Simulation summary

When a nearest-neighbor P_{Ge}–Oᵢ pair in zinc blende SiGe in #216 (ordered alloy, charge state 0, S = 1/2, approximately Cs symmetry) is calculated with PBEsol on HSE06 geometries (remark: this charge is never the stable one; probably depends on the cell's size; sensitive to the k-mesh), the spin population summed over all Ge atoms is 0.29 electrons, the spin population summed over all O atoms is 0.02 electrons, the spin population summed over all P atoms is 0.08 electrons and the spin population summed over all Si atoms is 0.61 electrons.
When the Mn_{Ge} defect in Ge (-2 charge state, total spin 5/2, roughly tetrahedral (Td) symmetry, at the experimental lattice) is calculated with HSE06, the spin population summed over all Ge atoms is 0.37 electrons and the spin population summed over all Mn atoms is 4.63 electrons.